Computed values

the reaction MoO2(C2H5)Cl* + H* → MoO2Cl* + C2H6* on Mo(110) | RPBE//rev-vdW-DF2 (remark: this method puts whole depositions too far uphill) | reaction energy (each species adsorbed separately) -0.09 eV
a-SiO2 with a surface OH coverage of 4.1 per nm², reaction O-[C4H12NSi]* + Hf(MeCp)2Me2 → O-Hf(MeCp)2Me* + [C4H12NSi]Me (Hf(MeCp)2Me2 = dimethylbis(methylcyclopentadienyl)hafnium) at a full inhibitor layer of bis(dimethylamino)dimethylsilane (bound by SiMe2(NMe2)2 + H* → SiC4H12N* + C2H7N; 2.1 per nm²), supercell area of 1.45 nm² | r2SCAN+rVV10 (remark: not checked against measurements; one patch of a glass that a learned potential made; the slab has a lower form) | reaction energy (from the separated reactants to the adsorbed products) 0.22 eV | reaction energy (from the separated reactants to the separated products) -0.19 eV